First-principles data

According to DFT-r2SCAN, an O atom (bonded to 2 In, 1 Ga and 1 Zn; 2.84 Å from the defect) at an O vacancy (charge 0; the missing O was bonded to 3 In and 1 Zn; nearest metals Zn at 1.7 Å, In at 1.8 Å, In at 2.6 Å, In at 3.1 Å and In at 3.3 Å) in amorphous InGaZnO4 cooled from the melt at 3 K/ps (remark: not checked against measurements; a learned potential made the glass; with the core hole its sign may differ) has an initial-state O 1s binding-energy shift (relative to its element's mean in the defect-free film) of 0.02 eV and an initial-state O 1s binding-energy shift (relative to the same atom without the defect) of -0.07 eV.
According to B2GP-PLYP-D3(BJ)//ωB97X-D3(BJ), the gas-phase dissociative ionization e⁻ + Si(NMe2)3 → Si(NMe2)2 + NMe2⁺ + 2 e⁻ (remark: not checked against measurements; a ground state's spin is unsure; the ion is taken intact, though it has a lower isomer) has a thermochemical threshold energy at 0 K of 10.84 eV.
According to r2SCAN on r2SCAN+rVV10 geometries, an F atom (bonded to Ta of the surface; one of 2 alike) of reacted F2 (split into 2 × F (on Ta)) on clean cubic TaN(100) in a distorted geometry (adsorption density 0.65 nm⁻²) (remark: the thin slab distorts; the surface is metastable, as it has a lower form; other products may be lower) has a Bader charge of F (ground state) of -0.68 e, a Bader charge of F (with the core hole, counting its charge) of 0.01 e and an adsorbate's gain of Bader electrons with the core hole (which overstates the charge transfer) of 0.34.
According to r2SCAN+rVV10, the reaction Mo(cht)(CO)3 → Mo(cht)(CO)2* + CO (Mo(cht)(CO)3 = tricarbonyl(cycloheptatriene)molybdenum) at a full inhibitor layer of acetic acid (bound by AcOH + OH* → C2H3O2* + H2O; 3.4 per nm²) on a-SiO2 slab with 4.1 surface OH per nm² (lateral cell area: 1.45 nm²) (remark: not checked against measurements; a spectator ligand has slipped on or left its metal; one patch of a glass that a learned potential made; the slab has a lower form) has a reaction energy (from the separated reactants to the adsorbed products) of 1.56 eV.
At the transition-state theory on rev-vdW-DF2//r2SCAN+rVV10 level, the reaction [C9H15N2]* + Hf(NMe2)4 → NMe2* + [C9H15N2]Hf(NMe2)3* (Hf(NMe2)4 = tetrakis(dimethylamido)hafnium) at a full inhibitor layer of 1,3-diisopropylimidazol-2-ylidene (bound by IiPr → C9H15N2* + ½ H2; 1.3 per nm²) on clean tungsten (110) surface (surface cell area 1.48 nm², p = 10 Pa) (remark: not checked against measurements; from a constrained structure, not a true saddle; with estimated vibrations) shows a log10 of the rate constant of the reaction from the adsorbed state in s⁻¹ (250 °C) of -21.1.
According to optB88-vdW//rev-vdW-DF2, the decomposition of surface-bound RhCl2 to surface-bound RhCl and chlorine adatom on Rh(211) (remark: this method puts whole depositions too far uphill) has a reaction energy (each species adsorbed separately) of -0.35 eV.
At the PBEsol (partly with r2SCAN force constants) + T-matrix and Boltzmann transport level, a F_N center in zinc-blende BN (q = +2, no scattering by free electrons or holes) (remark: the same calculation in r2SCAN missed its lab check on dopants that give free carriers; the defect's scattering is probably a little low) shows a lattice thermal conductivity at 300 K (1e17 defects/cm³) of 867 W/(m K), a lattice thermal conductivity at 300 K (1e18 defects/cm³) of 852 W/(m K), a lattice thermal conductivity at 300 K (1e19 defects/cm³) of 756 W/(m K), a lattice thermal conductivity at 300 K (1e20 defects/cm³) of 443 W/(m K) and a lattice thermal conductivity at 300 K (1e21 defects/cm³) of 158 W/(m K).
According to DFT-r2SCAN, polar Pca2₁ HfO2 containing Al on 6.25% of cation sites together with compensating O-site vacancies on 1.56% of O sites ((001) film, -1% biaxial strain, Hf30Al2O63 SQS cell, single domain, axis 1 = long axis, axis 3 ∥ P (fluorite reference)) (remark: not checked against measurements) has an elastic constant C44 of 74 GPa, an elastic constant C55 of 65 GPa and an elastic constant C66 of 111 GPa.